At the r2SCAN + transition-state theory with a kT/h prefactor level, a threefold-coordinated Si atom (O_3≡Si•) near the interface of SiO2 on Si(001) (model 4) (3.3 Å into the amorphous SiO2 from interface 1, total charge 0, reaction: Si• + H2O → Si-OH + H) (remark: one path at one site in one model; the bonds that change differ from those named; a higher saddle may be missing; only one step of a longer route, starting from an intermediate; not checked against measurements) shows a log10 of the zero-point-corrected reverse rate per second (at 125 °C) of 5.1 and a log10 of the zero-point-corrected reverse rate per second (at 400 °C) of 8.6.